DFT results

SrAl4O7 in C2/c
functional: G₀W₀@r²SCAN
minimum vertical gap from one-shot GW before the excitonic correction: 7.01 eV